DFT results

When beta1-AlCu3 (Fm-3m) (uniaxial [111] strain of +1.5%) is calculated with AM05, the wavenumber of the lowest-lying optical phonon at the Brillouin zone centre (negative if imaginary) is 153.2 cm^-1.
We ran SCAN+rVV10 on Sr3CaSe4 (Cmmm) and found that its direction-averaged hole mass mh (harmonic mean) is 0.446 m0.
When TaLaBa2O6 (R-3) (biaxially strained by -2.4% in the (10-10) plane) is calculated with MACE-MPA-0 (machine-learned potential) (remark: without LO-TO splitting), the top zone-centre optical mode is 756 cm^-1.
We ran HSE06 on InPdCa2 (P4/mmm) (remark: doubtful) and found that its mean Fermi velocity ⟨vF⟩ is 7.481 10⁵ m/s.
When InNi2CoSb (P3m1) is calculated with r2SCAN+rVV10, the DOS near EF (about ±0.2 eV) is 0.724 states/eV per atom.
We ran r²SCAN on MoPtNi2 (I-4m2) and found that its phonon-limited in-plane resistivity ρab at 300 K is 18.07 uOhm cm, its c-axis electron-phonon resistivity at 300 K is 55.60 uOhm cm, its electron-phonon mass enhancement parameter λ is 0.357 and its electron mean free path at 300 K is 4.598 nm.
When MgY2Rh2 (Immm) is calculated with optPBE-vdW, the atomic volume is 21 A^3/atom.
We ran HSE06 on La2Mg2Sb2N (I4/mmm) and found that its bulk elastic modulus is 64 GPa.
When Ge5SSe4 (I4/mmm) is calculated with BEEF-vdW, the formation energy per atom is -0.2 eV atom⁻¹.
When B4PAsSb2 (I-42m) (biaxially strained by -1.5% in the (001) plane) is calculated with SevenNet-l3i5 (machine-learned potential), the atomic volume is 15 A^3/atom.
When PtPdNa4H4 (Cmmm) is calculated with r2SCAN+SOC, the formation energy per atom is -0.3 eV atom⁻¹.
We ran MACE-MPA-0 (machine-learned potential) on AuPd2Sc3 (P4/mmm) and found that its atomic volume is 19 A^3/atom.